Calculated properties

A (101) slab of tetragonal hafnium titanium oxide HfTiO4 in I41/a (terminated by O over Hf, from the bulk band edges) was studied in hybrid DFT (HSE06), where its electron affinity (EA) equals 2.06 eV.